HfSn₄S₃Se₇ (P3m1) / LDA (remark: doubtful: it includes the strain energy of another functional's geometry) / formation energy: -0.6 eV per atom
HgInAsSe (R3m) / PBEsol / shear modulus (Hill average): 20.21 GPa / Young's modulus (Hill average): 53.77 GPa / elastic constant C11: 83.37 GPa / elastic constant C12: 37.11 GPa / elastic constant C13: 35.18 GPa / elastic constant C33: 95.19 GPa
NbRuCo2 (P4/mmm), on the lattice of VRuCo2 / HSE06 / computed band gap: 0.0 eV
BaSrAs₂ (P6̄m2) / HSE06 / computed band gap: 0.7 eV